Calculated properties

formula	symmetry	method	incompressibility [GPa]
U4Sb4BiAs3	I-42m	PET-OMat-S (machine-learned potential)	76